Simulation summary

## free-standing (100) film of 3 cation layers cut from body-centred tetragonal (P42/mnm) GaN, clean slab, indexed to a 5.5 × 5.5 × 3.2 Å bulk cell
r2SCAN+rVV10 results
remark: not checked against measurements
surface stress fxx (x along the 3.19 Å cell edge, tensile > 0): -1.47 N/m
τ⊥ (surface stress normal to the 3.19 Å cell edge, tension positive): -1.52 N/m
absolute off-diagonal component of the surface stress tensor, with one axis along the 3.19 Å cell edge: 0.00 N/m